Calculated properties

With transition-state theory on rev-vdW-DF2//r2SCAN+rVV10, we obtain for the reaction [C3H8Si]H* + RuO4 → [C3H8Si]ORuO2(OH)* at a full inhibitor layer of (dimethylamino)trimethylsilane (bound by SiMe3(NMe2) + H* → SiC3H9* + C2H7N; 2.8 per nm²) on amorphous SiO$_2$ with 4.1 OH/nm² (1.45 nm² slab cell, gas phase at 10 Pa) (remark: not checked against measurements; an unconfirmed saddle; one patch of a glass that a learned potential made; the product can fall back, so it assumes a further step that takes 1 s; the slab has a lower form; with estimated vibrations) a log10 of the net rate per site in s⁻¹, ignoring competing reactions (150 °C) of -9.5, a log10 of the net rate per site in s⁻¹, ignoring competing reactions (250 °C) of -8.5 and a log10 of the net rate per site in s⁻¹, ignoring competing reactions (350 °C) of -9.1.
Calculations on the reaction N-H* + Hf(MeCp)2Me(OMe) → N-Hf(MeCp)2Me* + MeOH (Hf(MeCp)2Me(OMe) = methoxo(methyl)bis(methylcyclopentadienyl)hafnium) at a full inhibitor layer of butanal (bound by butanal → C4H8O*; 0.9 per nm²) on amorphous Si$_3$N$_4$ film surface with NH$_2$ and NH site densities of 4.3 and 4.3 nm⁻², respectively (1.16 nm² slab cell, gas phase at 10 Pa) with transition-state theory on optB88-vdW//r2SCAN+rVV10 (remark: not checked against measurements; its edge-sharing tetrahedra may be unusually reactive; one patch of a glass that a learned potential made; the slab has a lower form; with estimated vibrations) yield a log10 of the net rate per site in s⁻¹, ignoring competing reactions (150 °C) of -3.9, a log10 of the net rate per site in s⁻¹, ignoring competing reactions (250 °C) of -3.3 and a log10 of the net rate per site in s⁻¹, ignoring competing reactions (350 °C) of -3.5.
With transition-state theory on rev-vdW-DF2//r2SCAN+rVV10, we obtain for the reaction Hf(NEtMe)4 → Hf(NEtMe)3* + NEtMe* (Hf(NEtMe)4 = tetrakis(ethylmethylamido)hafnium) at a full inhibitor layer of 3-hexyne (bound by hexyne → C6H9* + ½ H2; 3.2 per nm²) on bare Ru(0001) (1.57 nm² cell, gas at 10 Pa) (remark: not checked against measurements; from a constrained structure, not a true saddle; the final products' energy is unknown; the inhibitors move aside, over an unknown barrier; with estimated vibrations) a log10 of the net rate per site in s⁻¹, ignoring competing reactions (150 °C) of -54.9, a log10 of the net rate per site in s⁻¹, ignoring competing reactions (250 °C) of -45.8 and a log10 of the net rate per site in s⁻¹, ignoring competing reactions (350 °C) of -39.5.
With transition-state theory on optB88-vdW//r2SCAN+rVV10, we obtain for the reaction Mo(C6H6)2 → C12H11Mo* + H* (by C-H scission) at a full inhibitor layer of bis(dimethylamino)dimethylsilane (bound by SiMe2(NMe2)2 → SiC4H12N* + C2H6N*; 1.3 per nm²), less one molecule per cell, on bare (110) face of tungsten (1.48 nm² slab cell, gas phase at 10 Pa) (remark: not checked against measurements; a structure isn't fully relaxed; assumes that the H is carried off; with estimated vibrations) a log10 of the net rate per site in s⁻¹, ignoring competing reactions (150 °C) of 4.2, a log10 of the net rate per site in s⁻¹, ignoring competing reactions (250 °C) of 4.2 and a log10 of the net rate per site in s⁻¹, ignoring competing reactions (350 °C) of 4.1.
Calculations on the reaction O-[C5H13O2Si]* + MoO2Cl2 → O-MoOCl2(O[C5H13O2Si])* at a full inhibitor layer of trimethoxy(propyl)silane (bound by Si(nPr)(OMe)3 + H* → SiC5H13O2* + CH4O; 2.5 per nm²) on amorphous HfO$_2$ with 6.7 OH/nm² (1.19 nm² slab cell, gas phase at 10 Pa) with transition-state theory on optB88-vdW//r2SCAN+rVV10 (remark: not checked against measurements; an unconfirmed saddle; one patch of a glass that a learned potential made; the product can fall back, so it assumes a further step that takes 1 s; with estimated vibrations) yield a log10 of the net rate per site in s⁻¹, ignoring competing reactions (250 °C) of -11.4, a log10 of the net rate per site in s⁻¹, ignoring competing reactions (400 °C) of -12.0 and a log10 of the net rate per site in s⁻¹, ignoring competing reactions (550 °C) of -12.3.